| Formula | Case | Functional | Remark | Result |
|---|---|---|---|---|
| As + Ba system (two neutral atoms in free space) | lowest-lying state found, measured from the free-atom dissociation limit | scalar-relativistic Hartree-Fock | not checked against measurements | interatomic potential at 0.7 Å 897.3 eV; interatomic potential at 0.8 Å 545.8 eV; interatomic potential at 0.9 Å 342.6 eV; interatomic potential at 1 Å 225.0 eV; interatomic potential at 1.1 Å 152.8 eV; interatomic potential at 1.2 Å 105.6 eV |
| polar orthorhombic ZrO2 (S.G. 29, Pca21), 1.56% O site vacancies, uncompensated | (001) layer strained -2% along both in-plane axes, Zr32O63 cell, single ferroelectric domain, long axis labeled 1, polarized along axis 3 relative to the fluorite structure | r²SCAN+rVV10 | not checked against measurements | d33,f along the film normal -3.13 pm/V |
| an As dangling bond (backed by two Ga and one Al) near the interface of Al2O3 on As-terminated GaAs(001) | 1.0 Å into the GaAs from interface 2, the lower As-terminated (001) face of GaAs against Al2O3, total charge 0, reaction: As• + H2 → As-H + H | r²SCAN+rVV10 | one path at one site in one model; the released atom ends up bonded, not free; not checked against measurements | energy of the initial state relative to the neutral passivated site alone and a free H atom -1.68 eV; energy of the transition state relative to the neutral passivated site alone and a free H atom -1.20 eV |
| gaseous BH3(PH3) | name: trihydrido(phosphine)boron | ωB97M-V without VV10//ωB97X-D3(BJ) | not checked against measurements | static electronic polarizability (α_xx + α_yy + α_zz)/3 7.02 Å3 |